Calculated properties

Formula	Space group	System	Method	Result
CsThCuPo₃ (302)	Pnma	-	r2SCAN+rVV10	surface energy γ 0.3 J/m^2
TlInCl₂	P2₁3	-	r2SCAN+rVV10 (on a learned potential's structures, which DFT didn't relax again where its forces were small, with any size correction from that potential's own relaxations)	3D Cl vacancy migration barrier 0.43 eV
BaCo₂P₂ (103)	I4/mmm	non-spin-polarized	r2SCAN meta-GGA	surface energy γ 1.0 J/m^2
V₂TeO₇	P2₁2₁2₁	-	r2SCAN meta-GGA	stabilization energy due to electron self-trapping 0.82 eV; separation between the self-trapped electron level and the bottom of the conduction band 1.74 eV